DFT results

| compound | symmetry | system | functional | remark | ¹³⁹La isotropic hyperfine coupling constant [MHz] | lanthanum-139 axial hyperfine parameter b (with A∥ = a + 2b) [MHz] |
|---|---|---|---|---|---|---|
| hexagonal lanthanum oxide | P-3m1, trigonal | O-Y pair (O_{i}–Y_{La}), charge -1, spin 1/2, about Cs symmetry, nucleus: La with 7 O at 2.38 to 2.84 Å, 3.55 Å from the atom with the most spin, mean of 2 alike | DD-PBE0 on HSE06 geometries | this charge is never the stable one; the isotropic part lacks core polarization | -11.1 | 1.26 |